{"formula": "InMg2Pd (1 0 2) surface", "sg": "P4/mmm", "case": "Mg-terminated, with PdIn beneath", "xc": "r²SCAN", "surface energy [J/m^2]": 0.83}
{"formula": "Se2Te (0001) surface", "sg": "R-3m", "case": "Se-terminated, with Te beneath", "xc": "r2SCAN+rVV10", "surface energy [J/m^2]": 0.16}
{"formula": "InLa2Ni2 (1 1 0) surface", "sg": "Pbam", "case": "In-terminated, with Ni beneath", "xc": "r²SCAN", "surface energy [J/m^2]": 0.95}
{"formula": "Fe2Rh4ZnGa", "sg": "P4/mmm", "case": "(101) surface, ending in half a plane of ZnGa over 2 Rh", "xc": "r²SCAN", "surface energy [J/m^2]": 2.57}
{"formula": "CuAgZn2", "sg": "P4/mmm", "case": "(100) surface, ending in half a plane of Zn over CuAg", "xc": "r²SCAN", "surface energy [J/m^2]": 1.36}
{"formula": "BiInO3 (1 1 1) surface", "sg": "C2/c", "case": "terminated by half a plane of O, with Bi beneath", "xc": "r²SCAN", "surface energy [J/m^2]": 0.79}
{"formula": "Heusler Pd2ZrAl", "sg": "Fm-3m", "case": "(100) surface, ending in half a plane of Pd over ZrAl", "xc": "r²SCAN", "surface energy [J/m^2]": 1.84}
{"formula": "K4P2S6·4H2O (0 0 1) surface", "sg": "P2_1/c", "case": "terminated by O (out of SO), with S (out of SO) and 2 H beneath", "xc": "r²SCAN", "surface energy [J/m^2]": 0.27}
{"formula": "AlPd5Si (1 0 0) surface", "sg": "P4/mmm", "case": "terminated by half a plane of Pd2Al, with Pd3Si beneath", "xc": "r²SCAN", "surface energy [J/m^2]": 1.66}
{"formula": "Sr2GdRuO6", "sg": "P21/c", "case": "(010) surface, ending in O over O and Sr", "xc": "r²SCAN", "surface energy [J/m^2]": 1.24}
{"formula": "S4Y2Zn (1 2 1) surface", "sg": "Pnma", "case": "terminated by half a plane of S, with S, half a plane of S and S beneath", "xc": "r²SCAN", "surface energy [J/m^2]": 0.76}
{"formula": "BaIn4Ir (1 0 1) surface", "sg": "Pmma", "case": "terminated by half a plane of In, with Ba beneath", "xc": "r²SCAN", "surface energy [J/m^2]": 0.85}